When GaAlNAs(11-20) surface (P3m1) (film thickness 7.2 Å) is calculated with rSCAN, the calculated minimum direct energy gap is 0.723 eV.